compound; case; method; remark; result
β-Si3N4(0001) surface with 6.0 NH2 and 6.0 NH groups per nm²; "N atom (in C4H12NSi; bonded to 2 C and Si; accepting an H bond from N) of the adsorbed product of the step N-H* + SiMe2(NMe2)2 → N-SiMe2(NMe2)* + HNMe2, adsorption density 0.67 nm⁻²"; r²SCAN ΔSCF on r²SCAN+rVV10 geometries; "its lab check passed, but had no case like this; the product may have lower forms"; "N 1s binding energy (referenced to the vacuum level of the adsorbate-free surface, calibrated to one measured line) 402.69 eV; N 1s binding energy shift relative to the substrate peak 2.27 eV; N 1s BE shift from the substrate line (initial-state part only) 1.45 eV; final-state term of ΔE_B(N 1s) relative to the substrate peak 0.82 eV"
pristine Mo(110); "N atom (in C2H6N; bonded to 2 C, and to 2 Mo of the surface) of reacted Ta(NMe2)5 (split into C8H24N4Ta (on Mo) and C2H6N (on Mo)), adsorption density 0.89 nm⁻²"; PBEsol ΔSCF on r²SCAN+rVV10 geometries; "its lab check passed, but had no case like this; other products may be lower"; N 1s XPS peak position on a Fermi-referenced binding-energy scale calibrated with one measured line 398.68 eV